Calculated properties

compound	case	method	remark	d<sub>min</sub>(N–Ga) [Å]	longest N–Ga bond length [Å]	substrate–adsorbate bond distance d(N–Hf) [Å]
clean GaN(10-10) surface	surface N atom (bonded to 3 Ga, and to Hf of the adsorbate; 0.2 Å above the adsorbate-free surface's top heavy atom) beside the adsorbed product of the step Hf(NMe2)4 → Hf(NMe2)3* + NMe2*, surface coverage 1.01 nm⁻²	r²SCAN+rVV10	the product may have lower forms	2.01	2.08	2.14